C on O's site in alpha-quartz SiO2 in P3221 (charge +1, spin 1/2, about C1 symmetry, nucleus: Si with 3 O at 1.61 to 1.64 Å and 1 C at 1.85 Å, 1.85 Å from the atom with the most spin) was studied in HSE06 (remark: this charge is never the stable one), where its Voronoi spin population of the atom equals 0.026 electrons, its net s-electron spin within the atom's projector augmented-wave sphere equals -0.004 electrons, its l = 1 component of the spin population in the atom's PAW sphere equals -0.002 electrons and its d-orbital spin population in the atom's PAW sphere equals 0.009 electrons.